We ran EAM (force field) on tetragonal Cu1 Ti2 W1 (P4/mmm) (remark: doubtful: it relaxed to a cell whose proportions differ from the given one's by over 8%) and found that its incompressibility is 159 GPa.
When cubic Ba3 Mg1 O1 (Pm-3m) is calculated with AM05, the incompressibility is 33 GPa.
When AgAlGeSe3S (P1) is calculated with MACE-MPA-0 (machine-learned potential), the incompressibility is 31 GPa.
We ran PBEsol on Ba4H4ICl3 (I4mm) and found that its incompressibility is 34 GPa.
We ran PET-OMAD-S (machine-learned potential) on CuCd2AlS4 (I-4) and found that its incompressibility is 72 GPa.
We ran PBEsol on hexagonal Ag1 Cu3 Ni2 (P6/mmm) and found that its incompressibility is 155 GPa.
When tetragonal Ag2 Se2 Sr1 (I4/mmm) is calculated with PET-OMat-S (machine-learned potential), the incompressibility is 50 GPa.
When In3Ga2B2As7 (R3m) is calculated with PET-OMAD-S (machine-learned potential), the incompressibility is 66 GPa.
We ran PBEsol on orthorhombic Ga3 Ir3 Li1 Mg2 Ni3 (Imm2) and found that its incompressibility is 170 GPa.
When tetragonal Mn2 Sn1 (I4/mmm) is calculated with HSE06 (remark: doubtful: it relaxed to a cell whose proportions differ from the given one's by over 8%), the incompressibility is 68 GPa.
When tetragonal Al1 Pd1 Rh2 (P4/mmm) is calculated with MACE-MPA-0 (machine-learned potential), the incompressibility is 188 GPa.
We ran PBEsol on cubic Al1 Ga1 Ru2 (Fm-3m) and found that its incompressibility is 226 GPa.